r2SCAN+rVV10 with HSE06 band edges predicts that Fd-3m LaRh2(110) on R-3m B6P(10-11) (remark: this method failed a lab check: a barrier's change between two metals on one substrate) has a Φ_Bn of 1.73 eV and a Φ_Bp of 1.47 eV.
r2SCAN+rVV10 with HSE06 band edges gives monolayer MoS2 on Sn(100) (remark: this method failed a lab check: a barrier's change between two contacts, against spectra) a Φ_Bn of 0.43 eV and a Φ_Bp of 1.648 eV.